First-principles data

Ba1 Mg1 O2 (P4/nmm)
functional: PBEsol
static dielectric constant: 22.3

plumbic oxide (I41/amd), +3% biaxial strain in the (100) plane
functional: PET-MAD-S 1.6 (machine-learned potential)
energy relative to the unstrained cell: 16.31 meV/atom
mean in-plane stress, positive in tension: 5.229 GPa

Cl2 F1 Rb1 (P4/mmm), +0.5% uniaxial strain along [100]
functional: r2SCAN
lowest optical phonon at the zone centre (negative if imaginary): 57.18 cm⁻¹

HfMn2S6 (P-3m1)
functional: r²SCAN+SOC
net magnetic moment: 0.67 μB/atom

Mn1 P2 V3 (I4mm)
functional: PBEsol
density of states within about 0.2 eV of the Fermi level: 0.814 states/eV per atom
spin polarisation near the Fermi level: -11.44 %
elastic constant C11: 210.1 GPa
elastic constant C12: 209.8 GPa
elastic constant C13: 122.4 GPa
elastic constant C33: 407.1 GPa

Cd2 La1 (P6/mmm)
functional: PBEsol
resistivity from phonons at 300 K (in the basal plane): 63.64 μΩ cm
resistivity from phonons at 300 K (along c): 28.67 μΩ cm
electron-phonon coupling constant λ: 0.713
electrons' mean free path at 300 K: 3.174 nm

Pb4 S1 Se2 Te1 (Pm)
functional: PET-OMat-S (machine-learned potential)
remark: without LO-TO splitting
highest zone-center phonon frequency: 173 cm-1

Al1 As2 In3 Sb2 (P3m1), at 6 GPa
functional: GAM
lowest optical phonon at the zone centre (negative if imaginary): 20.36 cm⁻¹

B1 Cu1 Ti1 (Cmcm), -2.25% biaxial strain in the (001) plane
functional: N12
density of states within about 0.2 eV of the Fermi level: 0.355 states/eV per atom
energy relative to the unstrained cell: 13.98 meV/atom
mean in-plane stress, positive in tension: -9.321 GPa

Au1 Pt3 (P4/mmm)
functional: PBEsol
phonon-limited resistivity at 300 K: 11.6 μΩ cm

Ca2RhNi2 (Immm)
functional: PBEsol
volume: 17.9 Å³/atom

Al4 As1 N3 (Cm)
functional: PBEsol
density of states within about 0.4 eV of the Fermi level: 0.056 states/eV per atom
highest zone-centre vibration of the computed cell: 624.4 cm⁻¹

2H-molybdenum(IV) telluride, -0.5% uniaxial strain along [11-20]
functional: rev-vdW-DF2
lowest optical phonon at the zone centre (negative if imaginary): 24.85 cm⁻¹

Cd2 Mg2 S1 Se3 (Amm2)
functional: PBEsol
static dielectric constant: 8.7

Au4 V1 (I4/mmm), +3% biaxial strain in the (001) plane
functional: LDA
volume: 16.1 Å³/atom

SnWSSe3 (P3m1)
functional: rVV10
formation energy: -0.22 eV/atom

Ag1 C2 Na1 (P4/mmm)
functional: optB86b-vdW
formation energy: 0.40 eV/atom

CaRhO6Br (P312)
functional: LDA
remark: doubtful
mean electron effective mass: 1.64 m_e

Cu1 Ni4 Sc1 (F-43m), at 6 GPa
functional: r2SCAN
theoretical band gap: 0.00 eV

C1 Mg1 Ta2 (P63/mmc)
functional: r2SCAN
volume: 15.6 Å³/atom

Au2 Ba1 Sn2 (I4/mmm), on the lattice of BaAu2Ga2
functional: r2SCAN
mean distance to the nearest neighbour: 2.839 Å
mean distance from the Sn site to its 4 nearest neighbours: 2.708 Å

ordered Ge0.75Si0.25 (R3m), -1% biaxial strain in the (0001) plane
functional: PBEsol
volume: 21.6 Å³/atom

C1 Li1 Sc1 (F-43m)
functional: HSE06
theoretical smallest direct gap: 1.726 eV

Ga1 In1 P1 Sb1 (R3m)
functional: PET-MAD-S 1.6 (machine-learned potential)
lowest optical phonon at the zone centre (negative if imaginary): 34.17 cm⁻¹